orthorhombic CaH2
functional: r²SCAN
C44: 29.3 GPa
C55: 38.6 GPa
C66: 35.9 GPa

rhombohedral Cl8SnTl6 [R-3]
functional: r2SCAN+rVV10
minimum Sn–Cl interatomic distance: 2.82 Å
minimum Tl–Cl interatomic distance: 3.10 Å

C17H16N2O [P1]
functional: r2SCAN+rVV10
electron effective mass me* (4° off the b-axis): 1.8 mₑ
electron effective mass in a direction tilted 3 degrees from the a axis: 2.1 mₑ
conduction-band effective mass at 3° from the normal to the (001) plane: 9.2 mₑ

TiPTe [Immm]
functional: r²SCAN
C11: 167 GPa
C12: 31.8 GPa
C13: 66.5 GPa
C22: 105 GPa
C23: 39.8 GPa
C33: 154 GPa

monoclinic Ge4MoTi [C2/m]
functional: r²SCAN
imaginary part of the interband dielectric function at 0.5 eV: 31
imaginary part of the interband dielectric function at 0.75 eV: 30
imaginary part of the interband dielectric function at 1 eV: 28
imaginary part of the interband dielectric function at 1.25 eV: 33
imaginary part of the interband dielectric function at 1.5 eV: 30
imaginary part of the interband dielectric function at 2 eV: 24

tetragonal Bi2PSc2Sr2 [I4/mmm]
functional: r2SCAN+rVV10
electric field gradient Vzz at Sr: -5.87 ×10²¹ V/m²
EFG asymmetry (Sr): 0.00
absolute value of the nuclear quadrupole coupling constant of strontium: 43.3 MHz
frequency of the uppermost Sr NQR line: 7.22 MHz
electric field gradient Vzz at Sc: -9.36 ×10²¹ V/m²
EFG asymmetry (Sc): 0.27

orthorhombic FeIrPtV [Pmmm]
functional: r²SCAN
log-log slope of magnetic moment versus volume: 1.18
bulk modulus under hydrostatic loading: 237 GPa

monoclinic Au2Ga2MgZn2 [C2/m]
functional: r²SCAN
ħω_p: 7.28 eV
RMS Fermi velocity: 12.7 ×10⁵ m/s
ρ·λ: 12.2 ×10⁻¹⁶ Ω m²
smallest intraband plasma frequency: 6.67 eV
largest principal plasma frequency: 7.57 eV
best-axis ρλ: 11.3 ×10⁻¹⁶ Ω m²